First-principles data

r2SCAN+rVV10 run on rhombohedral ordered Hg0.2Cd0.8Se (R3m), neutral cadmium vacancy, under Cd-rich growth conditions, 3a site at x = 0, y = 0, z = 0.4 finished: E_f = 3.19 eV
r2SCAN with HSE06 band edges run on forsterite (Mg2SiO4) (Pnma), interstitial oxygen, optimal growth conditions for forming the defect (remark: further charges may be stable) finished: formation energy at the VBM for charge state +2 = 2.38 eV, formation energy at the VBM for charge state +1 = 2.02 eV, formation energy at the VBM for charge state 0 = 3.08 eV, formation energy at the VBM for charge state -1 = 6.92 eV, formation energy at the VBM for charge state -2 = 10.60 eV
r2SCAN with HSE06 band edges run on defect chalcopyrite Ga2ZnSe4, selenium vacancy finished: ZPL energy for electron capture by the +2 charge state = 1.30 eV, Franck–Condon shift for electron capture at charge +2 = 0.91 eV, ⟨ħω⟩ (e⁻ capture, initial q = +2) = 10 meV, Huang–Rhys factor (lower bound) for electron capture in the +2 charge state = 92.0, classical barrier for electron capture by multiphonon emission at a center of charge +2 = 0.04 eV
r2SCAN run on monoclinic HfO2, hafnium vacancy next to zirconium substituting for hafnium (remark: the host may rearrange around Zr_Hf–v_Hf(0); the host may rearrange around Zr_Hf–v_Hf(-1)) finished: (1-/0) defect level above the top of the valence band = 1.07 eV
r2SCAN+rVV10 run on Ta2NiSe5 (Cmcm), (041) surface, ending in Se (out of 3 Se) over Se, half a plane of Ta, Ni, Se, Ta, 3 Se, 2 Se (out of 3 Se) and Se finished: outward displacement of the outermost Se atoms relative to the slab centre = -0.28 Å
r2SCAN with HSE06 band edges run on orthorhombic Ti2PtBa4O10 (Cmce), barium vacancy, Wyckoff position 8f (0, 0.23, 0.1) (remark: further charges may be stable) finished: number of unpaired electrons (q = -1) = 1, number of unpaired electrons (q = -2) = 0.00
r2SCAN with HSE06 band edges run on chalcopyrite GaAs0.5P0.5 (I-42d), silicon substituting for gallium, optimal growth conditions for forming the defect (remark: further charges may be stable) finished: defect formation energy E^f for a mid-gap Fermi level = 0.46 eV
r2SCAN run on A-La2O3, oxygen vacancy next to germanium substituting for lanthanum finished: E_bind for Ge_{La}^1+ + V_{O}^2+ ⇌ (Ge_{La}-V_{O})^3+ (> 0 is attractive) = 0.39 eV, E_bind for Ge_{La}^1- + V_{O}^2+ ⇌ (Ge_{La}-V_{O})^1+ (> 0 is attractive) = 1.50 eV, E_bind for Ge_{La}^1- + V_{O}^0 ⇌ (Ge_{La}-V_{O})^1- (> 0 is attractive) = 1.23 eV, E_bind for Ge_{La}^3- + V_{O}^0 ⇌ (Ge_{La}-V_{O})^3- (> 0 is attractive) = 1.70 eV
r2SCAN+rVV10 with HSE06 band edges run on AgAuTeSe3 (P21/m), As on Se's site, site 2e at 0.4 0.25 0.35, in the growth that favours it most finished: formation energy at the VBM for charge state 0 = 0.83 eV, formation energy at the VBM for charge state -1 = 0.84 eV
HSE06 run on beta-Ga2O3 (C2/m), sulfur substituting for oxygen next to beryllium substituting for gallium finished: E_bind for EF at midgap (> 0 is attractive) = 0.45 eV, E_bind for EF at the CBM (> 0 is attractive) = 0.44 eV, E_bind for neutral pair from neutral constituents (> 0 is attractive) = 1.20 eV
DD-RSH-CAM run on orthorhombic BeGeN2 (Pna2_1), nitrogen vacancy, Wyckoff position 4a (0.07, 0.12, 0.37) (remark: further charges may be stable) finished: (0/1+) defect level above the top of the valence band = 3.71 eV, (0/1+) defect level below the bottom of the conduction band = 1.96 eV, (1-/0) defect level above the top of the valence band = 4.36 eV, (1-/0) defect level below the bottom of the conduction band = 1.31 eV
r2SCAN run on alpha-MnAs (P6_3/mmc), (10-10) slab, terminated by As over 2 Mn finished: surface energy σ = 0.88 J m-2
r2SCAN run on Sc9Al3N2 (P-3m1), (10-10) surface, ending in 2 Sc over ScAlN, 2 Sc and ScAlN and, on the other side, ending in ScAl over 2 Sc finished: average surface energy of the two slab faces = 1.53 J m-2, mean surface stress (fxx + fyy)/2 (tension positive) = 1.0 N/m
r2SCAN+rVV10 with HSE06 band edges run on La2MgZnTe5 (Cmc21), Al on Zn's site (remark: further charges may be stable) finished: (0/1+) defect level above the top of the valence band = 1.34 eV, (0/1+) defect level below the bottom of the conduction band = 0.04 eV
r2SCAN with HSE06 band edges run on orthorhombic VZn2N3 (Cmc2_1), vanadium antisite on the zinc site, chemical potentials set by the host's decomposition products (remark: further charges may be stable) finished: formation energy at the VBM for charge state +3 = -3.15 eV, formation energy at the VBM for charge state +2 = -2.06 eV, formation energy at the VBM for charge state +1 = -0.62 eV
r2SCAN with HSE06 band edges run on zinc-blende GaN (F-43m), interstitial gallium, optimal growth conditions for forming the defect (remark: further charges may be stable) finished: defect formation energy E^f for a mid-gap Fermi level = 5.45 eV
r2SCAN run on LuNi4Cd (F-43m), (100) surface, ending in half a plane of Cd over 2 Ni finished: vacuum work function = 4.38 eV
r2SCAN with HSE06 band edges run on monoclinic Al4SrO7 (C2/c), samarium substituting for strontium (remark: further charges may be stable) finished: number of unpaired non-4f electrons (q = +1) = 0.00, number of unpaired non-4f electrons (q = 0) = 1
r2SCAN with HSE06 band edges run on hexagonal ScYO3 (P6_3cm), scandium antisite on the yttrium site, 4b site (1/3, 2/3, 0.04), under the growth conditions most favorable for the defect finished: defect formation energy E^f for a mid-gap Fermi level = 0.53 eV
DD-RSH-CAM run on orthorhombic BiAg2SbSe4 (Imma), silver vacancy, Wyckoff position 4a (0, 0, 0) finished: (1-/0) defect level above the top of the valence band = 0.00 eV, (1-/0) defect level below the bottom of the conduction band = 0.62 eV
r2SCAN+rVV10 run on hexagonal Bi5HfLa3 (P6_3/mcm), (0001) slab, terminated by half a plane of HfBi2 over La3Bi3 finished: isotropic part of the surface stress tensor (positive for tension) = 0.3 N/m
r2SCAN run on tetragonal CuCs2F6 (I4/mmm), (101) slab, terminated by Cs over 3 F, from the bulk band edges finished: ionisation energy = 7.26 eV
r2SCAN run on Sc3InN0.75C0.25 (Pm-3m), random substitutional alloy finished: ΔH_mix = -4.6 meV atom⁻¹, solid-solution interaction parameter W = -0.122 eV per shared site, ρ_calc = 4.87 g/cm3, relative volume deviation from Vegard's law = -0.1 %
r2SCAN with HSE06 band edges run on monoclinic ordered Hg0.5Cd0.5O (C2/m), oxygen vacancy (remark: further charges may be stable; The perfect crystal gains by a distortion that a defect or a carrier set off in another calculation, so it is probably unstable at 0 K, and these numbers are for the undistorted form) finished: PL FWHM (300 K, electron capture, initial charge +1) = 0.30 eV